First-principles data

With r²SCAN with a full core hole, we obtain for an O atom (neighbours Ga at 1.83 Å (which has 4 O), Ga at 1.95 Å (5 O), In at 2.07 Å (4 O); 2.74 Å from the defect) at an O vacancy (charge +2; the missing O was bonded to 1 In and 2 Ga; nearest metals Ga at 2.2 Å, Ga at 2.4 Å, Ga at 2.8 Å, Ga at 2.8 Å and In at 2.9 Å) in amorphous In-Ga-O with In:Ga = 1:5 (1 eV broadening, energy scale calibrated to ZnO's measured peak) (remark: such values missed their lab check; a learned potential made the glass) an oxygen K-edge XAS onset (0.25 Mb cross-section threshold) of 532.45 eV, a centre of gravity of the oxygen K-edge X-ray absorption spectrum over 528–548 eV of 538.69 eV, a photon energy of the 1st of 5 absorption maxima at the oxygen K edge of 533.9 eV, an energy of the 2nd of 5 peaks in the O K-edge XANES of 536.0 eV, an O K-edge photoabsorption peak location (no. 3 of 5) of 538.8 eV and an O K-edge NEXAFS peak position (4th of 5) of 542.2 eV. With r2SCAN, we obtain for diffusion of interstitial oxygen in VSi2 (vanadium disilicide) [P6222] (at the highest saddle for diffusion in three dimensions, O next to 2 Si and 1 V) a minimum O-Si distance of 1.70 Å, a minimum O-V distance of 1.86 Å, a distance from O to the nearest ideal Si lattice site of 1.43 Å and an oxygen hopping distance of 2.82 Å. With HSE06, we obtain for Al on Zr's site near the interface of amorphous ZrO2 on amorphous Al2O3 (4.7 Å into the amorphous ZrO2 from interface 1, at a site bonded to 6 O, Fermi level at the VBM of amorphous ZrO2, against fcc Al and hcp Zr) (remark: one site in one model; not converged with the cell's size; a hybrid's energy for a metal is a doubtful reference; not checked against measurements) an E^f (q = +1) of 3.07 eV. With r²SCAN on HSE06 geometries, we obtain for C on N's site next to Ga on Al's site in wurtzite AlN [P63mc] (charge +1, spin 1, about C1 symmetry, nucleus: C with 3 Al at 1.98 to 2.15 Å and 1 Ga at 2.00 Å, part of the defect and with the most spin) (remark: in a test radical the isotropic part was over 25% off the all-electron value) a ¹³C isotropic hyperfine parameter a_iso of 66.8 MHz and a ¹³C anisotropic hyperfine parameter b (A∥ = a + 2b) of -28.0 MHz.